{"formula": "aqueous-phase reaction of HF with SiH(OSiH3)2–OSiH3 (hydrogen silsesquioxane cluster model) that breaks the Si–O bond", "case": "3 further explicit waters, etchant at 1 mol/L, associative path", "xc": "LC-ωPBE-D3(BJ)/SMD//B3LYP-D4", "remark": "this method missed its lab check; the change with temperature is unreliable", "log10 of the Eyring rate per bond in s⁻¹ (80 °C, 1 mol/L of etchant)": 2.0}
{"formula": "the aqueous cleavage of the In-O bond of In(OH)2(H2O)-OIn(OH)2(H2O) (a cluster model of In2O3) by water (helped by NH3)", "case": "3 further explicit waters, etchant at 1 mol/L, hydrolysis", "xc": "PBE0-D3(BJ)/SMD//B3LYP-D4", "remark": "this method missed its lab check; the change with temperature is unreliable; the metal has fewer neighbors than in many solids, so may react far more easily than its film; the metal may hold too few waters; ωB97M-V's barriers on metals are below measured ones; forms with a further bridge, which can be much lower, were left out", "log10 of the Eyring rate per bond in s⁻¹ (80 °C, 1 mol/L of etchant)": 7.7}
{"formula": "Si-Si oxidation in the SiH2(OH)-SiH(SiH3)2 silicon cluster model by H2O2(aq)", "case": "3 further explicit waters, etchant at 1 mol/L, multistep oxidation", "xc": "LC-ωPBE-D3(BJ)/SMD//B3LYP-D4", "remark": "this method missed its lab check; the change with temperature is unreliable", "log10 of the Eyring rate per bond in s⁻¹ (80 °C, 1 mol/L of etchant)": -5.5}
{"formula": "aqueous oxidation of the Si-Si bond of Si(OH)3-SiH3 (a cluster model of silicon) by H2O2 with H3O⁺", "case": "3 further explicit waters, etchant at 1 mol/L, its parts already together, multistep oxidation", "xc": "r2SCAN-D4/SMD//B3LYP-D4", "remark": "this method missed its lab check; the change with temperature is unreliable", "log10 of the Eyring rate per bond in s⁻¹ (80 °C, 1 mol/L of preassociated etchant)": 2.5}
{"formula": "aqueous Si–Si hydrolysis of the silicon model cluster Si(OH)3–SiH3", "case": "3 further explicit waters, in pure water, associative path", "xc": "r2SCAN-D4/SMD//B3LYP-D4", "remark": "this method missed its lab check; the change with temperature is unreliable", "log10 of the Eyring rate per bond in s⁻¹ (80 °C, in pure water)": -1.9, "log10 of the Eyring rate per bond in s⁻¹ (160 °C, in pure water)": -0.8}
{"formula": "the aqueous cleavage of the Si-N bond of Si(NHSiH3)3-NH2 (a cluster model of silicon nitride) by HF2⁻", "case": "3 further explicit waters, etchant at 1 mol/L, associative path", "xc": "r2SCAN-D4/SMD//B3LYP-D4", "remark": "this method missed its lab check; the change with temperature is unreliable; ωB97M-V's Si-N barriers are far below those from measured etch rates", "log10 of the Eyring rate per bond in s⁻¹ (80 °C, 1 mol/L of etchant)": 7.1}
{"formula": "oxidative attack of Br2 on the Al–Sb bond of the Al(OH)2(H2O)–SbH2 cluster model of AlSb in water", "case": "3 further explicit waters, etchant at 1 mol/L, one-step oxidation", "xc": "PBE0-D3(BJ)/SMD//B3LYP-D4", "remark": "this method missed its lab check; the change with temperature is unreliable; the metal has fewer neighbors than in many solids, so may react far more easily than its film; the metal may hold too few waters; ωB97M-V's barriers on metals are below measured ones", "log10 of the Eyring rate per bond in s⁻¹ (80 °C, 1 mol/L of etchant)": 6.6}
{"formula": "cleavage of the Hf–O bond by aqueous HF2⁻ in the Hf(OH)3-OHf(OH)3 cluster model of HfO2", "case": "no further explicit waters, etchant at 1 mol/L, a path on which the metal first binds the new group", "xc": "r2SCAN-D4/SMD//B3LYP-D4", "remark": "this method missed its lab check; the change with temperature is unreliable; the metal has fewer neighbors than in many solids, so may react far more easily than its film; the metal may hold too few waters; with so few waters the separated reactants lie too high, so the etchant seems too reactive; ωB97M-V's barriers on metals are below measured ones; forms with a further bridge, which can be much lower, were left out", "log10 of the Eyring rate per bond in s⁻¹ (80 °C, 1 mol/L of etchant)": 4.3}
{"formula": "the aqueous cleavage of the Si-O bond of Si(CH3)3-OSi(OH)3 (a cluster model of a silylated oxide or low-k film) by HCl", "case": "3 further explicit waters, etchant at 1 mol/L, its parts already together, direct path with no adduct", "xc": "PBE0-D3(BJ)/SMD//B3LYP-D4", "remark": "this method missed its lab check; the change with temperature is unreliable", "log10 of the Eyring rate per bond in s⁻¹ (80 °C, 1 mol/L of preassociated etchant)": -4.1}
{"formula": "aqueous-phase reaction SiH(GeH3)(SiH3)-SiH3 + F⁻ (Si–Si cleavage, SiGe cluster model)", "case": "3 further explicit waters, etchant at 1 mol/L, associative path", "xc": "ωB97M-V/C-PCM//B3LYP-D4", "remark": "this method missed its lab check; the change with temperature is unreliable", "log10 of the Eyring rate per bond in s⁻¹ (80 °C, 1 mol/L of etchant)": -4.3}
{"formula": "the aqueous cleavage of the Si-N bond of SiF3-NHSiH3 (a cluster model of silicon nitride) by OH⁻ with N(CH3)4⁺", "case": "3 further explicit waters, etchant at 1 mol/L, its parts already together, associative path", "xc": "LC-ωPBE-D3(BJ)/SMD//B3LYP-D4", "remark": "this method missed its lab check; the change with temperature is unreliable; ωB97M-V's Si-N barriers are far below those from measured etch rates", "log10 of the Eyring rate per bond in s⁻¹ (80 °C, 1 mol/L of preassociated etchant)": 3.9}
{"formula": "breaking of the Ga-O bond in a cluster model of Ga2O3, Ga(OH)2(H2O)-OGa(OH)2(H2O), on reaction with F⁻ in the aqueous phase", "case": "3 further explicit waters, etchant at 1 mol/L, a path on which the metal first binds the new group", "xc": "LC-ωPBE-D3(BJ)/SMD//B3LYP-D4", "remark": "this method missed its lab check; the change with temperature is unreliable; the metal has fewer neighbors than in many solids, so may react far more easily than its film; the metal may hold too few waters; ωB97M-V's barriers on metals are below measured ones; forms with a further bridge, which can be much lower, were left out", "log10 of the Eyring rate per bond in s⁻¹ (80 °C, 1 mol/L of etchant)": 5.1}
{"formula": "breaking of the Ge-Si bond in a cluster model of SiGe, Ge(GeH3)(SiH3)(OH)-SiH3, on reaction with F⁻ in the aqueous phase", "case": "3 further explicit waters, etchant at 1 mol/L, direct path with no adduct", "xc": "PBE0-D3(BJ)/SMD//B3LYP-D4", "remark": "this method missed its lab check; the change with temperature is unreliable; rough, as its top isn't a saddle; ωB97M-V's barriers for Ge and SiGe are far above those from measured etch rates", "log10 of the Eyring rate per bond in s⁻¹ (80 °C, 1 mol/L of etchant)": -10.3}
{"formula": "aqueous cleavage of the Si-H bond of SiH(SiH3)2-H (a cluster model of silicon) by acid hydrolysis with H3O⁺", "case": "3 further explicit waters, etchant at 1 mol/L, direct path with no adduct", "xc": "PBE0-D3(BJ)/SMD//B3LYP-D4", "remark": "this method missed its lab check; the change with temperature is unreliable; probably too high, as the hydronium must stay beside the bond", "log10 of the Eyring rate per bond in s⁻¹ (80 °C, 1 mol/L of etchant)": -8.4, "log10 of the Eyring rate per bond in s⁻¹ (160 °C, 1 mol/L of etchant)": -6.2}
{"formula": "the aqueous cleavage of the Ge-Si bond of Ge(GeH3)2(OH)-SiH3 (a cluster model of SiGe) by OH⁻", "case": "3 further explicit waters, etchant at 1 mol/L, associative path", "xc": "r2SCAN-D4/SMD//B3LYP-D4", "remark": "this method missed its lab check; the change with temperature is unreliable; ωB97M-V's barriers for Ge and SiGe are far above those from measured etch rates", "log10 of the Eyring rate per bond in s⁻¹ (80 °C, 1 mol/L of etchant)": -1.3}
{"formula": "the aqueous cleavage of the Zn-O bond of Zn(OH)(H2O)2-OSn(OH)3 (a cluster model of an oxide of In, Ga, Zn or Sn, such as IGZO or ITO) by oxalic acid", "case": "3 further explicit waters, etchant at 1 mol/L, a path on which the metal first binds the new group", "xc": "r2SCAN-D4/SMD//B3LYP-D4", "remark": "this method missed its lab check; the change with temperature is unreliable; the vibrations don't confirm a saddle; the metal has fewer neighbors than in many solids, so may react far more easily than its film; the metal may hold too few waters; ωB97M-V's barriers on metals are below measured ones; forms with a further bridge, which can be much lower, were left out", "log10 of the Eyring rate per bond in s⁻¹ (80 °C, 1 mol/L of etchant)": 5.6}
{"formula": "Si-Si oxidation step for Si in HCl/H2O2/H2O solution (cluster model: SiH2(SiH3)-SiH3)", "case": "3 further explicit waters, etchant at 1 mol/L, its parts already together, one-step oxidation", "xc": "r2SCAN-D4/SMD//B3LYP-D4", "remark": "this method missed its lab check; the change with temperature is unreliable", "log10 of the Eyring rate per bond in s⁻¹ (80 °C, 1 mol/L of preassociated etchant)": -1.9}
{"formula": "aqueous cleavage of the Si-N bond of Si(OH)3-NHSiH3 (a cluster model of silicon nitride) by NH2OH (by its O)", "case": "3 further explicit waters, etchant at 1 mol/L, associative path", "xc": "ωB97M-V/C-PCM//B3LYP-D4", "remark": "this method missed its lab check; the change with temperature is unreliable; ωB97M-V's Si-N barriers are far below those from measured etch rates", "log10 of the Eyring rate per bond in s⁻¹ (80 °C, 1 mol/L of etchant)": -2.1}
{"formula": "oxidative reaction of CH3C(O)OOH with the Si–Si linkage of the silicon model cluster SiH2(OH)–SiH2OH in aqueous medium", "case": "3 further explicit waters, etchant at 1 mol/L, multistep oxidation", "xc": "ωB97M-V/C-PCM//B3LYP-D4", "remark": "this method missed its lab check; the change with temperature is unreliable", "log10 of the Eyring rate per bond in s⁻¹ (80 °C, 1 mol/L of etchant)": -0.5}
{"formula": "the aqueous cleavage of the Ge-O bond of GeF3-OGe(OH)3 (a cluster model of GeO2) by HCl", "case": "3 further explicit waters, etchant at 1 mol/L, its parts already together, associative path", "xc": "ωB97M-V/C-PCM//B3LYP-D4", "remark": "this method missed its lab check; the change with temperature is unreliable", "log10 of the Eyring rate per bond in s⁻¹ (80 °C, 1 mol/L of preassociated etchant)": 8.4}
{"formula": "the aqueous cleavage of the Ge-H bond of GeH(SiH3)2-H (a cluster model of SiGe) by F⁻", "case": "3 further explicit waters, etchant at 1 mol/L, direct path with no adduct", "xc": "ωB97M-V/C-PCM//B3LYP-D4", "remark": "this method missed its lab check; the change with temperature is unreliable; ωB97M-V's barriers for Ge and SiGe are far above those from measured etch rates", "log10 of the Eyring rate per bond in s⁻¹ (80 °C, 1 mol/L of etchant)": -15.6}
{"formula": "the aqueous cleavage of the Si-Si bond of SiH2(SiH3)-SiH3 (a cluster model of silicon) by NH2O⁻", "case": "3 further explicit waters, etchant at 1 mol/L, associative path", "xc": "LC-ωPBE-D3(BJ)/SMD//B3LYP-D4", "remark": "this method missed its lab check; the change with temperature is unreliable", "log10 of the Eyring rate per bond in s⁻¹ (80 °C, 1 mol/L of etchant)": -0.5}
{"formula": "the aqueous cleavage of the Si-N bond of Si(OH)3-NHSi(CH3)3 (a cluster model of SiCN) by HF", "case": "3 further explicit waters, etchant at 1 mol/L, associative path", "xc": "PBE0-D3(BJ)/SMD//B3LYP-D4", "remark": "this method missed its lab check; the change with temperature is unreliable; ωB97M-V's Si-N barriers are far below those from measured etch rates", "log10 of the Eyring rate per bond in s⁻¹ (80 °C, 1 mol/L of etchant)": 7.2}
{"formula": "Ge-O bond-breaking step in wet etching of GeO2 (modeled by the GeCl3-OGeH3 cluster) by liquid water", "case": "3 further explicit waters, in pure water, associative path", "xc": "PBE0-D3(BJ)/SMD//B3LYP-D4", "remark": "this method missed its lab check; the change with temperature is unreliable; the vibrations don't confirm a saddle", "log10 of the Eyring rate per bond in s⁻¹ (80 °C, in pure water)": 5.2, "log10 of the Eyring rate per bond in s⁻¹ (160 °C, in pure water)": 5.0}
{"formula": "aqueous cleavage of the Hf-O bond of Hf(OH)3-OTi(OH)3 (a cluster model of doped or mixed HfO2) by OH⁻", "case": "3 further explicit waters, etchant at 1 mol/L, hydrolysis", "xc": "r2SCAN-D4/SMD//B3LYP-D4", "remark": "this method missed its lab check; the change with temperature is unreliable; the metal has fewer neighbors than in many solids, so may react far more easily than its film; the metal may hold too few waters; ωB97M-V's barriers on metals are below measured ones; forms with a further bridge, which can be much lower, were left out", "log10 of the Eyring rate per bond in s⁻¹ (80 °C, 1 mol/L of etchant)": 3.1}
{"formula": "Sn–O bond cleavage in Sn(OH)3-OSn(OH)2CH3 (tin-oxo photoresist cluster model) by H3PO4 in aqueous solution", "case": "3 further explicit waters, etchant at 1 mol/L, a path on which the metal first binds the new group", "xc": "LC-ωPBE-D3(BJ)/SMD//B3LYP-D4", "remark": "this method missed its lab check; the change with temperature is unreliable; rough, as its top isn't a saddle; the metal has fewer neighbors than in many solids, so may react far more easily than its film; the metal may hold too few waters; ωB97M-V's barriers on metals are below measured ones; forms with a further bridge, which can be much lower, were left out", "log10 of the Eyring rate per bond in s⁻¹ (80 °C, 1 mol/L of etchant)": 5.3, "log10 of the Eyring rate per bond in s⁻¹ (160 °C, 1 mol/L of etchant)": 6.7}
{"formula": "aqueous OH⁻ etch step on SiN_x (cage cluster Si4(NH)6, Si-N bond broken at corner SiH-NH, other corners H-passivated)", "case": "3 further explicit waters, etchant at 1 mol/L, associative path", "xc": "PBE0-D3(BJ)/SMD//B3LYP-D4", "remark": "this method missed its lab check; the change with temperature is unreliable; ωB97M-V's Si-N barriers are far below those from measured etch rates", "log10 of the Eyring rate per bond in s⁻¹ (80 °C, 1 mol/L of etchant)": 4.2}
{"formula": "the aqueous cleavage of the Si-N bond of SiCl(OH)2-NHSiH3 (a cluster model of nitride with leftover Cl) by F⁻", "case": "3 further explicit waters, etchant at 1 mol/L, associative path", "xc": "LC-ωPBE-D3(BJ)/SMD//B3LYP-D4", "remark": "this method missed its lab check; the change with temperature is unreliable; a lower path may exist; ωB97M-V's Si-N barriers are far below those from measured etch rates", "log10 of the Eyring rate per bond in s⁻¹ (80 °C, 1 mol/L of etchant)": -0.2}
{"formula": "the aqueous cleavage of the Si-H bond of Si(SiH3)F2-H (a cluster model of silicon) by F⁻", "case": "3 further explicit waters, etchant at 1 mol/L, associative path", "xc": "LC-ωPBE-D3(BJ)/SMD//B3LYP-D4", "remark": "this method missed its lab check; the change with temperature is unreliable", "log10 of the Eyring rate per bond in s⁻¹ (80 °C, 1 mol/L of etchant)": -1.2}
{"formula": "aqueous cleavage of the P-O bond of [PH(O)(OH)-OPH(O)2]⁻ by water", "case": "3 further explicit waters, in pure water, direct path with no adduct", "xc": "PBE0-D3(BJ)/SMD//B3LYP-D4", "remark": "this method missed its lab check; the change with temperature is unreliable", "log10 of the Eyring rate per bond in s⁻¹ (80 °C, in pure water)": -2.2, "log10 of the Eyring rate per bond in s⁻¹ (160 °C, in pure water)": -0.2}
{"formula": "oxidative attack of H2O2 on the In–As bond of the InCl2(H2O)–AsH2 cluster model of InAs in water", "case": "3 further explicit waters, etchant at 1 mol/L, multistep oxidation", "xc": "ωB97M-V/C-PCM//B3LYP-D4", "remark": "this method missed its lab check; the change with temperature is unreliable; B3LYP-D4 and ωB97M-V disagree, so the saddle may be misplaced; probably too high, as this functional overestimates saddles with a long O-O bond; the metal has fewer neighbors than in many solids, so may react far more easily than its film; the metal may hold too few waters; ωB97M-V's barriers on metals are below measured ones", "log10 of the Eyring rate per bond in s⁻¹ (80 °C, 1 mol/L of etchant)": -5.7}
{"formula": "aqueous-phase Si–C scission by F⁻ in the Si(OH)3-CH2SiH3 cluster model of SiC or SiCO", "case": "no further explicit waters, etchant at 1 mol/L, associative path", "xc": "PBE0-D3(BJ)/SMD//B3LYP-D4", "remark": "this method missed its lab check; the change with temperature is unreliable; B3LYP-D4 and ωB97M-V disagree, so the saddle may be misplaced; with so few waters the separated reactants lie too high, so the etchant seems too reactive", "log10 of the Eyring rate per bond in s⁻¹ (80 °C, 1 mol/L of etchant)": -0.5}